Simulation summary

Q: What does binary-encounter-Bethe (BEB) theory on G0W0 levels//ωB97X-D3(BJ) give for gaseous Cu(acac)(OH2) (name: (acetylacetonato)(aqua)copper) (remark: not checked against measurements)?
A: The k_ion (Maxwellian electrons, kBT = 2 eV) is 8.2e-16 m³/s, the k_ion (Maxwellian electrons, kBT = 3 eV) is 5.3e-15 m³/s, the k_ion (Maxwellian electrons, kBT = 5 eV) is 3e-14 m³/s and the k_ion (Maxwellian electrons, kBT = 10 eV) is 1.5e-13 m³/s.

Q: What does binary-encounter-Bethe (BEB) theory on G0W0 levels//ωB97X-D3(BJ) give for gaseous AsH2(OMe) (name: methoxyarsine) (remark: not checked against measurements)?
A: The k_ion (Maxwellian electrons, kBT = 2 eV) is 2.2e-16 m³/s, the k_ion (Maxwellian electrons, kBT = 3 eV) is 1.9e-15 m³/s, the k_ion (Maxwellian electrons, kBT = 5 eV) is 1.3e-14 m³/s and the k_ion (Maxwellian electrons, kBT = 10 eV) is 6.7e-14 m³/s.

Task: estimate the binary-encounter-Bethe (BEB) theory on Hartree-Fock orbitals with an ωB97M-V threshold result for gaseous AlMe2(iPr-amd) (name: (N,N'-diisopropylacetamidinato)dimethylaluminium) (remark: not checked against measurements).
Answer: k_ion (Maxwellian electrons, kBT = 2 eV) 8.1e-16 m³/s, k_ion (Maxwellian electrons, kBT = 3 eV) 6e-15 m³/s, k_ion (Maxwellian electrons, kBT = 5 eV) 3.9e-14 m³/s and k_ion (Maxwellian electrons, kBT = 10 eV) 2.1e-13 m³/s

Q: What does binary-encounter-Bethe (BEB) theory on G0W0 levels//ωB97X-D3(BJ) give for gaseous Rh(iPr-amd) (name: (N,N'-diisopropylacetamidinato)rhodium) (remark: not checked against measurements; a ground state's spin is unsure; spin-contaminated)?
A: The k_ion (Maxwellian electrons, kBT = 2 eV) is 3.2e-15 m³/s, the k_ion (Maxwellian electrons, kBT = 3 eV) is 1.6e-14 m³/s, the k_ion (Maxwellian electrons, kBT = 5 eV) is 7.2e-14 m³/s and the k_ion (Maxwellian electrons, kBT = 10 eV) is 3e-13 m³/s.

Q: What does binary-encounter-Bethe (BEB) theory on Hartree-Fock orbitals with an ωB97M-V threshold give for gaseous Co(NH2)(chd) (name: amido(1,3-cyclohexadiene)cobalt) (remark: not checked against measurements; its ionization threshold is unsure; a ground state's spin is unsure)?
A: The k_ion (Maxwellian electrons, kBT = 2 eV) is 1.4e-15 m³/s, the k_ion (Maxwellian electrons, kBT = 3 eV) is 7.3e-15 m³/s, the k_ion (Maxwellian electrons, kBT = 5 eV) is 3.4e-14 m³/s and the k_ion (Maxwellian electrons, kBT = 10 eV) is 1.5e-13 m³/s.

Task: estimate the binary-encounter-Bethe (BEB) theory on G0W0 levels//ωB97X-D3(BJ) result for gaseous SiH2(OSiMe3) (name: dihydrido(trimethylsiloxo)silicon) (remark: not checked against measurements).
Answer: k_ion (Maxwellian electrons, kBT = 2 eV) 5e-16 m³/s, k_ion (Maxwellian electrons, kBT = 3 eV) 3.8e-15 m³/s, k_ion (Maxwellian electrons, kBT = 5 eV) 2.5e-14 m³/s and k_ion (Maxwellian electrons, kBT = 10 eV) 1.3e-13 m³/s

Q: What does binary-encounter-Bethe (BEB) theory on G0W0 levels//ωB97X-D3(BJ) give for gaseous IrHCl2 (name: dichlorohydridoiridium) (remark: not checked against measurements)?
A: The k_ion (Maxwellian electrons, kBT = 2 eV) is 3.5e-16 m³/s, the k_ion (Maxwellian electrons, kBT = 3 eV) is 3e-15 m³/s, the k_ion (Maxwellian electrons, kBT = 5 eV) is 2e-14 m³/s and the k_ion (Maxwellian electrons, kBT = 10 eV) is 1e-13 m³/s.

Task: estimate the binary-encounter-Bethe (BEB) theory on G0W0 levels//ωB97X-D3(BJ) result for gaseous AsBr2 (name: arsenic dibromide) (remark: not checked against measurements).
Answer: k_ion (Maxwellian electrons, kBT = 2 eV) 5.4e-16 m³/s, k_ion (Maxwellian electrons, kBT = 3 eV) 4.1e-15 m³/s, k_ion (Maxwellian electrons, kBT = 5 eV) 2.4e-14 m³/s and k_ion (Maxwellian electrons, kBT = 10 eV) 1.1e-13 m³/s

Task: estimate the binary-encounter-Bethe (BEB) theory on G0W0 levels//ωB97X-D3(BJ) result for gaseous PH2(NEt2) (name: (diethylamino)phosphine) (remark: not checked against measurements).
Answer: k_ion (Maxwellian electrons, kBT = 2 eV) 5.5e-16 m³/s, k_ion (Maxwellian electrons, kBT = 3 eV) 4.2e-15 m³/s, k_ion (Maxwellian electrons, kBT = 5 eV) 2.6e-14 m³/s and k_ion (Maxwellian electrons, kBT = 10 eV) 1.3e-13 m³/s

Task: estimate the binary-encounter-Bethe (BEB) theory on Hartree-Fock orbitals with an ωB97M-V threshold result for gaseous AgO (name: silver monoxide) (remark: not checked against measurements).
Answer: k_ion (Maxwellian electrons, kBT = 2 eV) 1.9e-16 m³/s

Task: estimate the binary-encounter-Bethe (BEB) theory on Hartree-Fock orbitals with an ωB97M-V threshold result for gaseous SnMe3(CF3) (name: trimethyl(trifluoromethyl)tin) (remark: not checked against measurements).
Answer: k_ion (Maxwellian electrons, kBT = 2 eV) 2.1e-16 m³/s and k_ion (Maxwellian electrons, kBT = 3 eV) 2e-15 m³/s

Task: estimate the binary-encounter-Bethe (BEB) theory on Hartree-Fock orbitals with an ωB97M-V threshold result for gaseous ScCl3(py) (name: trichloro(pyridine)scandium) (remark: not checked against measurements).
Answer: k_ion (Maxwellian electrons, kBT = 2 eV) 4.2e-16 m³/s, k_ion (Maxwellian electrons, kBT = 3 eV) 4.1e-15 m³/s, k_ion (Maxwellian electrons, kBT = 5 eV) 2.9e-14 m³/s and k_ion (Maxwellian electrons, kBT = 10 eV) 1.6e-13 m³/s

Q: What does binary-encounter-Bethe (BEB) theory on G0W0 levels//ωB97X-D3(BJ) give for gaseous SiEt(OMe)2 (name: ethyldimethoxosilicon) (remark: not checked against measurements)?
A: The k_ion (Maxwellian electrons, kBT = 2 eV) is 5.5e-16 m³/s, the k_ion (Maxwellian electrons, kBT = 3 eV) is 3.9e-15 m³/s, the k_ion (Maxwellian electrons, kBT = 5 eV) is 2.4e-14 m³/s and the k_ion (Maxwellian electrons, kBT = 10 eV) is 1.3e-13 m³/s.

Q: What does binary-encounter-Bethe (BEB) theory on G0W0 levels//ωB97X-D3(BJ) give for gaseous OsS2 (name: osmium disulfide) (remark: not checked against measurements)?
A: The k_ion (Maxwellian electrons, kBT = 2 eV) is 6.9e-16 m³/s, the k_ion (Maxwellian electrons, kBT = 3 eV) is 4.8e-15 m³/s, the k_ion (Maxwellian electrons, kBT = 5 eV) is 2.7e-14 m³/s and the k_ion (Maxwellian electrons, kBT = 10 eV) is 1.2e-13 m³/s.

Task: estimate the binary-encounter-Bethe (BEB) theory on G0W0 levels//ωB97X-D3(BJ) result for gaseous W(PF3)4 (name: tetrakis(trifluorophosphine)tungsten) (remark: not checked against measurements).
Answer: k_ion (Maxwellian electrons, kBT = 2 eV) 7.5e-16 m³/s, k_ion (Maxwellian electrons, kBT = 3 eV) 5e-15 m³/s, k_ion (Maxwellian electrons, kBT = 5 eV) 3e-14 m³/s and k_ion (Maxwellian electrons, kBT = 10 eV) 1.6e-13 m³/s

Task: estimate the binary-encounter-Bethe (BEB) theory on G0W0 levels//ωB97X-D3(BJ) result for gaseous IrCl(NH2) (name: amidochloroiridium) (remark: not checked against measurements; a ground state's spin is unsure).
Answer: k_ion (Maxwellian electrons, kBT = 2 eV) 6e-16 m³/s, k_ion (Maxwellian electrons, kBT = 3 eV) 4.2e-15 m³/s, k_ion (Maxwellian electrons, kBT = 5 eV) 2.4e-14 m³/s and k_ion (Maxwellian electrons, kBT = 10 eV) 1.1e-13 m³/s

Task: estimate the binary-encounter-Bethe (BEB) theory on G0W0 levels//ωB97X-D3(BJ) result for gaseous W(OH)2 (name: dihydroxotungsten) (remark: not checked against measurements; a ground state's spin is unsure).
Answer: k_ion (Maxwellian electrons, kBT = 2 eV) 1.4e-15 m³/s, k_ion (Maxwellian electrons, kBT = 3 eV) 6.7e-15 m³/s, k_ion (Maxwellian electrons, kBT = 5 eV) 2.7e-14 m³/s and k_ion (Maxwellian electrons, kBT = 10 eV) 1e-13 m³/s

Task: estimate the binary-encounter-Bethe (BEB) theory on G0W0 levels//ωB97X-D3(BJ) result for gaseous BiF (name: bismuth monofluoride) (remark: not checked against measurements).
Answer: k_ion (Maxwellian electrons, kBT = 2 eV) 4.2e-16 m³/s, k_ion (Maxwellian electrons, kBT = 3 eV) 2.5e-15 m³/s, k_ion (Maxwellian electrons, kBT = 5 eV) 1.2e-14 m³/s and k_ion (Maxwellian electrons, kBT = 10 eV) 5.1e-14 m³/s

Q: What does binary-encounter-Bethe (BEB) theory on G0W0 levels//ωB97X-D3(BJ) give for gaseous ZrCl2(OH)2 (name: dichlorodihydroxozirconium) (remark: not checked against measurements)?
A: The k_ion (Maxwellian electrons, kBT = 2 eV) is 2.6e-16 m³/s, the k_ion (Maxwellian electrons, kBT = 3 eV) is 2.6e-15 m³/s, the k_ion (Maxwellian electrons, kBT = 5 eV) is 1.9e-14 m³/s and the k_ion (Maxwellian electrons, kBT = 10 eV) is 1e-13 m³/s.

Task: estimate the binary-encounter-Bethe (BEB) theory on G0W0 levels//ωB97X-D3(BJ) result for gaseous TiF4(PH3) (name: tetrafluoro(phosphine)titanium) (remark: not checked against measurements).
Answer: k_ion (Maxwellian electrons, kBT = 2 eV) 7.8e-17 m³/s, k_ion (Maxwellian electrons, kBT = 3 eV) 9.9e-16 m³/s, k_ion (Maxwellian electrons, kBT = 5 eV) 9.2e-15 m³/s and k_ion (Maxwellian electrons, kBT = 10 eV) 6.2e-14 m³/s

Task: estimate the binary-encounter-Bethe (BEB) theory on G0W0 levels//ωB97X-D3(BJ) result for gaseous allyl (name: allyl radical) (remark: not checked against measurements).
Answer: k_ion (Maxwellian electrons, kBT = 2 eV) 2.9e-16 m³/s, k_ion (Maxwellian electrons, kBT = 3 eV) 1.9e-15 m³/s, k_ion (Maxwellian electrons, kBT = 5 eV) 1.1e-14 m³/s and k_ion (Maxwellian electrons, kBT = 10 eV) 5.7e-14 m³/s

Task: estimate the binary-encounter-Bethe (BEB) theory on G0W0 levels//ωB97X-D3(BJ) result for gaseous Cr(CO)5(OH2) (name: aquapentacarbonylchromium) (remark: not checked against measurements).
Answer: k_ion (Maxwellian electrons, kBT = 2 eV) 8.8e-16 m³/s, k_ion (Maxwellian electrons, kBT = 3 eV) 4.9e-15 m³/s, k_ion (Maxwellian electrons, kBT = 5 eV) 2.7e-14 m³/s and k_ion (Maxwellian electrons, kBT = 10 eV) 1.4e-13 m³/s

Q: What does binary-encounter-Bethe (BEB) theory on G0W0 levels//ωB97X-D3(BJ) give for gaseous Te(SiMe3)2 (name: bis(trimethylsilyl)tellurium) (remark: not checked against measurements)?
A: The k_ion (Maxwellian electrons, kBT = 2 eV) is 1.7e-15 m³/s, the k_ion (Maxwellian electrons, kBT = 3 eV) is 1.1e-14 m³/s, the k_ion (Maxwellian electrons, kBT = 5 eV) is 5.8e-14 m³/s and the k_ion (Maxwellian electrons, kBT = 10 eV) is 2.6e-13 m³/s.

Task: estimate the binary-encounter-Bethe (BEB) theory on Hartree-Fock orbitals with an ωB97M-V threshold result for gaseous Ti(NHMe)(NMe2)3 (name: tris(dimethylamido)(methylamido)titanium) (remark: not checked against measurements).
Answer: k_ion (Maxwellian electrons, kBT = 2 eV) 1.1e-15 m³/s, k_ion (Maxwellian electrons, kBT = 3 eV) 7.3e-15 m³/s, k_ion (Maxwellian electrons, kBT = 5 eV) 4.3e-14 m³/s and k_ion (Maxwellian electrons, kBT = 10 eV) 2.2e-13 m³/s